Computed values

According to rev-vdW-DF2, Cu(111) with adsorbed OCH3 and no other surface species or termination layer (not dissociated, surface concentration 1.14E14 cm-2) has a shortest bond from adsorbate O to surface Cu of 2.02 Å.